Calculations on Mn2(NH3)S2 (space group P2_1/m) with r2SCAN+rVV10 yield a net magnetic moment μ of 0.0 μB per atom.

Calculations on CrV3Se3S (space group P1) with r2SCAN meta-GGA yield a net magnetic moment μ of 0.0 μB per atom.

Calculations on RbK3Pt2Te4 (space group Cm) with r2SCAN+rVV10 yield a net magnetic moment μ of 0.0 μB per atom.

With DFT (PBE), we obtain for Cs6BiSb (space group P-6) a net magnetic moment μ of 0.0 μB per atom.

With r2SCAN meta-GGA, we obtain for Ni5SnSi3P (space group Cmc2_1) a net magnetic moment μ of 0.0 μB per atom.

With r2SCAN meta-GGA, we obtain for quadruple perovskite CaMn3V4O12 a net magnetic moment μ of 0.9 μB per atom.

Calculations on Ti4Rh (space group I4/mmm) with DFT (PBE) yield a net magnetic moment μ of 0.0 μB per atom.

With r2SCAN meta-GGA, we obtain for Ag2PbGeS4 (space group Ama2) a net magnetic moment μ of 0.0 μB per atom.

With r2SCAN meta-GGA, we obtain for Ba7Ru4O15Br2 (space group R-3m) (remark: the magnetic order is undecided) a net magnetic moment μ of 0.1 μB per atom.

Calculations on Ba2Ag2FeO2Se2 (space group I4/mmm) with DFT (PBEsol) yield a net magnetic moment μ of 0.0 μB per atom.

With r2SCAN+D4, we obtain for HgCdAsBr (space group Pmma) a net magnetic moment μ of 0.0 μB per atom.

With r2SCAN+rVV10, we obtain for digallium tetrabromide (space group Pnna) a net magnetic moment μ of 0.0 μB per atom.

With rev-vdW-DF2, we obtain for KTlO2 (space group R-3m) a net magnetic moment μ of 0.0 μB per atom.

With DFT (PBE), we obtain for PrBe2Si2 (space group I4/mmm) (remark: 4f moments left out) a net magnetic moment μ of 0.0 μB per atom.

Calculations on MnPtSe3 (space group R-3) with r2SCAN+rVV10 yield a net magnetic moment μ of 0.0 μB per atom.

Calculations on LuMoO4(OH) (space group P21/c) with r2SCAN meta-GGA yield a net magnetic moment μ of 0.0 μB per atom.